DFT results

r2SCAN+D3(BJ) run on monoclinic Al₂SeS (P2/m) finished: hole mass (harmonic mean over directions) = 0.558 m_e, highest zone-centre vibration of the computed cell = 483.8 cm⁻¹
HSE06 run on monoclinic InGa₂Al₃As₄BiSb (Cm) finished: calculated band gap = 0.51 eV